* LaF3(0001), ligand transfer F* + Al(CH3)3 → CH3* + AlF(CH3)2, which hands CH3 to a top La atom (originally bonded to 9 F), 1.33 nm² cell: r2SCAN+rVV10 (remark: the ligand ends on another atom) C-La distance in the product between the atoms that were meant to bond 3.64 Å